Computed values

Q: What does HSE06 on r2SCAN geometries give for a Zn atom (bonded to 5 O; 3.69 Å from the defect) at interstitial H (charge -1; as H on metal; nearest metals Zn at 1.6 Å, Ga at 1.7 Å, Ga at 3.0 Å, Ga at 3.1 Å and Ga at 3.6 Å) in non-crystalline Ga-Zn oxide of metal composition Ga:Zn = 5:1 (remark: such values missed their lab check; a learned potential made the glass; usually not the lowest form at this charge)?
A: The quadrupole coupling C_Q of ⁶⁷Zn is 18.4 MHz.